Calculated properties

The 119Sn Mössbauer spectrum of K2MgSnS4 (space group I-4) was studied in r2SCAN+rVV10, where its Sn isomer shift δ (vs. CaSnO3 or SnO2) equals 1.26 mm/s, its electric quadrupole splitting at the tin nucleus equals -0.49 mm/s, its electric field gradient V_zz at Sn equals 5.93 ×10²¹ V/m² and its electric field gradient asymmetry η at the tin nucleus equals 0.00.

Within DFT (r2SCAN), potassium hexafluororhenate(IV) (space group #164) is found to have a total magnetic moment per atom of 0.00 μ_B/atom.